DFT results

hematite (Fe2O3) by DFT-LDA (remark: doubtful: it includes the strain energy of another functional's geometry) => ΔEf -1.3 eV/atom; vs measured: formation enthalpy -825.5 kJ/mol (298 K)
TiMo2 in #194 by hybrid DFT (HSE06) => ΔEf 0.0 eV/atom
Cd3Zn3Se5Te in #156 by DFT (PBEsol) => ΔEf -0.6 eV/atom
AlGa3P2As2 in #8 by MACE-MPA-0 (machine-learned potential) => ΔEf -0.4 eV/atom
Mg4MnPd5 in #123 by SevenNet-l3i5 (machine-learned potential) (remark: not the ground state) => ΔEf -0.6 eV/atom
AuAgPdSn in #40 by DFT (r2SCAN) => ΔEf -0.2 eV/atom
Ge3SeTe2 in P3m1 by vdW-DF3-opt2 => ΔEf -0.2 eV/atom
Cu2Sn3GeTe6 in #12 by DFT (PBEsol) => ΔEf -0.1 eV/atom
SrIrIn2 in #63 by DFT-LDA (remark: doubtful: it includes the strain energy of another functional's geometry) => ΔEf -0.4 eV/atom
Au2Ge in #225 by RPA@r²SCAN => ΔEf 0.2 eV/atom
PtPdCu3 in #44 by DFT (r2SCAN) (remark: doubtful: it includes the strain energy of another functional's geometry) => ΔEf -0.1 eV/atom
Cs2IrCl2Br4 in #139 by DFT (r2SCAN) => ΔEf -1.3 eV/atom
AlGaS2Te in #25 by WC (remark: doubtful: it includes the strain energy of another functional's geometry) => ΔEf -0.7 eV/atom
TaSnSSe3 in #156 by r²SCAN+rVV10 => ΔEf -0.7 eV/atom
Sr6TaO8 in #225 by LAK (remark: doubtful: it includes the strain energy of another functional's geometry) => ΔEf -3.0 eV/atom
CuAu2Sn4 in #12 by MACE-MPA-0 (machine-learned potential) => ΔEf -0.1 eV/atom
Ag3PS4 in #215 by DFT (r2SCAN) => ΔEf -0.2 eV/atom
RbBaCl3 in #148 by DFT-LDA (remark: doubtful: it includes the strain energy of another functional's geometry) => ΔEf -2.4 eV/atom
NaK5P2 in P3m1 by hybrid DFT (HSE06) => ΔEf -0.2 eV/atom
MgZnLa2In2 in #63 by hybrid DFT (HSE06) (remark: doubtful: it includes the strain energy of another functional's geometry) => ΔEf -0.4 eV/atom
PdPtCu4Zn6 in #139 by r²SCAN+rVV10 => ΔEf -0.3 eV/atom
LuWF6 in #225 by DFT (r2SCAN) => ΔEf -3.0 eV/atom
Co4NiAl5 in #123 by r²SCAN+rVV10 => ΔEf -0.6 eV/atom
NbAuIn in #194 by SCAN => ΔEf -0.2 eV/atom
Ti5Si in Cmmm by hybrid DFT (HSE06) => ΔEf -0.3 eV/atom
In3BAs4 in #38 by RPA@r²SCAN => ΔEf 0.0 eV/atom
AgNiIn2 in #156 by PET-OMat-S (machine-learned potential) => ΔEf 0.2 eV/atom
La3Ag2NiGa2Sn in #8 by MACE-MPA-0 (machine-learned potential) => ΔEf -0.5 eV/atom
GdAu2Si2 in #129 by DFT (r2SCAN) => ΔEf -0.5 eV/atom
Ir3CuN in Pm-3m by vdW-DF-C09 => ΔEf 0.5 eV/atom
LiAgHgTaTe4 in P222 by DFT (PBEsol) => ΔEf -0.2 eV/atom
KAgO2 in #63 by TPSS (remark: doubtful: it includes the strain energy of another functional's geometry) => ΔEf -0.7 eV/atom